With r²SCAN, we obtain for NdRu2Si2 (I4/mmm) (plane: (0 0 1), along: 1 0 0) an ideal shear strength of the (001) planes along a of 12.8 GPa and a shear strain at the peak stress of 20 %.